Computed values

## cubic yttrium oxide in Ia-3, O-site B
r2SCAN with HSE06 band edges results
remark: an unsure finite-size correction; a charge may not be stable; the host's gap may be too narrow; the carriers probably lie mostly on the host's atoms
transition level above valence band (+4/+3): 2.61 eV
transition level below conduction band (+4/+3): 3.04 eV

## an adatom of Ti on free-standing monolayer SnS (puckered)
dielectric-dependent range-separated hybrid r2SCAN results
remark: the same atoms are lower as another defect; an unsure charge correction; such values missed their lab check
transition level above valence band (+2/+1): 1.47 eV
transition level below conduction band (+2/+1): 1.61 eV
transition level relative to the vacuum level (+2/+1): -4.20 eV